DFT results

## Ru3CoNiAl5 [P4mm], (110) surface, 4.2 Å film
BEEF-vdW results
magnetization M: 0.16 μ_B/atom

## hexagonal Mn$_4$AuC$_2$As(11-20) surface [P-6m2], 4.4 Å film
PBEsol results
magnetization M: 1.23 μ_B/atom

## monoclinic Y$_4$Ni$_2$Si$_3$Ge [Cm]
WC results
magnetization M: 0.00 μ_B/atom

## Ti2Ag3 [P4/nmm], (100) surface, 6.7 Å film
PBEsol results
magnetization M: 0.19 μ_B/atom

## monoclinic Co$_3$AgCu$_3$ [Cm]
r2SCAN results
magnetization M: 0.79 μ_B/atom

## Fe4CoAl [P4/mmm], (110) surface, 7.9 Å film
r2SCAN+rVV10 results
magnetization M: 2.05 μ_B/atom

## monoclinic HfVS$_2$Te$_2$ [P2/m], free-standing 2D crystal, 1 layer
HSEsol results
magnetization M: 0.26 μ_B/atom

## tetragonal MnGaSn(001) surface [I4/mmm], 18.3 Å film
PBEsol results
magnetization M: 0.74 μ_B/atom